Computed values

Within r²SCAN, Ni3MnZr2Sb3 (Imm2) is found to have a G of 66 GPa and an E-modulus of 167 GPa.

TiHf2N2 (C2/m) was studied in r²SCAN, where its G equals 133 GPa and its E-modulus equals 331 GPa.